First-principles data

At the r2SCAN+rVV10 level, NaBSe2 (space group I-4) shows a V/N of 20.8 Å³/atom.
At the DFT (PBE) level, BaCrSb$_{3}$ (space group Cmcm, no. 63) shows a V/N of 30.7 Å³/atom.
At the r2SCANh level, Mg$_{4}$Se$_{3}$ (space group P$\bar{4}$3m, no. 215) shows a V/N of 26.6 Å³/atom.
According to r2SCAN meta-GGA, NpGa$_{6}$ (space group I4/mcm, no. 140) has a V/N of 19.3 Å³/atom.